Simulation summary

hexagonal La2O3 (space group P-3m1), Ti on La's site, in its lowest form at each charge; r²SCAN (remark: the supercell may bias an open shell's anisotropy; not checked against measurements); slope of the formation energy with tensile biaxial strain in the (001) plane (charge +2, Fermi level at the valence band top): 192 meV/%; slope of the formation energy with tensile strain under uniaxial stress along [100] (charge +2, Fermi level at the valence band top, minimum over orientations): 12 meV/%; slope of the formation energy with tensile strain under uniaxial stress along [100] (charge +2, Fermi level at the valence band top, maximum over orientations): 49 meV/%